DFT results

Crystal & Space group & System & Functional & Remark & Substitution energy [eV] \\
\hline
ordered ZnS$_{0.5}$Se$_{0.5}$ & P-4m2 & P incorporated on the Se sublattice (P$_{\mathrm{Se}}$), under -0.8% of biaxial strain in the (001) plane, 1 in 8 & PBE & doubtful: it includes the strain energy of another functional's geometry & 1.81 \\